Computed values

formula; method; breaking Al-C bond distance at the TS [Å]; abs(ν_imag) at the TS, rigid slab [1/cm]; net Bader charge of the adsorbate at the transition state [e]; ZPE correction to the forward barrier [eV]
surface step Al(CH3O)(CH3)* → Al(CH3O)* + CH3* on Al-terminated ZrAl3(110) with the D0₂₃ structure; rev-vdW-DF2; 2.58; 63; -0.75; -0.03